| formula | symmetry | system | functional | remark | result |
|---|---|---|---|---|---|
| rhombohedral perovskite potassium niobate | - | Zn_Nb, 1 in 7 | LDA | doubtful: it includes the strain energy of another functional's geometry | substitution energy 10.10 eV |
| Ag3Ba4LiPd4Zn4 | R3m | - | PBEsol | - | formation energy -0.38 eV/atom |
| Mg2STe(11-20) surface | R3m | 10.6 Å film | HISS+SOC | - | IP 6.17 eV |
| ScRuC2 | P4/nmm | - | TASK | - | density of states within about 0.4 eV of the Fermi energy 0.458 states/eV per atom |
| CaNb3O8 | Cm | - | PBEsol | - | density of states within about 0.4 eV of the Fermi energy 0.268 states/eV per atom |
| InTa4 | C2/m | - | r²SCAN | - | volume 18.7 Å^3/atom |
| FeGa3 (iron trigallide) | P4_2/mnm | Sc_Fe, 1 in 8 | HSE06 | - | calculated HOMO-LUMO gap 0.000 eV |
| scheelite hafnium germanate | - | As_Ge, 25% As | SCAN+rVV10 | - | cell spin magnetic moment 1 Bohr magnetons; maximum site-projected spin moment 0.275 Bohr magnetons |
| CGa3NP2Si | Pm | - | MS-B86bl | - | formation energy -0.11 eV/atom |
| AuBaInZn(11-20) surface | R3m | 11.4 Å film | optPBE-vdW | - | work function φ 3.29 eV |
| AlNaSe2 | I-42d | - | HSE06 | - | direction-averaged hole mass m_h (harmonic mean) 0.616 mₑ; maximum phonon frequency at Γ (simulation cell) 382.0 cm^-1 |
| LaRuCoB2 | I-4m2 | neutral La-on-Co antisite, 25-atom cell, from the pure elements | HSE06 | doubtful: it includes the strain energy of another functional's geometry | energy of formation 5.42 eV |
| Fe4HfPt | F-43m | - | HSE06 | - | density of states within about 0.4 eV of the Fermi energy 0.527 states/eV per atom; DOS spin polarization near E_F -31.25 %; maximum site-projected spin moment 2.883 Bohr magnetons |
| Ga3In3S8 | Imm2 | neutral V_S (site 4 of 4), 28-atom cell, from the pure elements | PBEsol | - | energy of formation 1.76 eV |
| Ba4I5P | P-1 | - | TASK | - | calculated largest E_g near the Fermi energy 2.973 eV; calculated HOMO-LUMO gap 2.973 eV |
| H5NiSr2(100) surface | I4mm | 5.2 Å film | optB88-vdW | doubtful: it includes the strain energy of another functional's geometry | γ_surf 0.91 J/m2 |